Calculated properties

Crystal & Space group & Theory & Result \\
\hline
SrMn$_{2}$P$_{2}$ & P-3m1, #164 & PBEsol & density of states within about 0.2 eV of the Fermi level 0.683 states/eV per atom; spin polarisation near the Fermi level 14.93 %; largest spin moment on one atom 1.734 μB \\
YLuAl6 & P-6m2, no. 187 & HSE06 & computed band gap 0.00 eV \\
YBiO$_{4}$ & C2/c, #15 & r2SCAN & mean electron effective mass 0.36 m_e \\
CdZn$_{5}$S$_{5}$Se & P3m1, #156 & PET-MAD-S 1.6 (machine-learned potential) & elastic constant C44 23.44 GPa; Poisson's ratio (Hill average) 0.318; longitudinal speed of sound in a polycrystal 4.888 km/s; transverse speed of sound in a polycrystal 2.524 km/s; elastic Debye temperature 304.9 K \\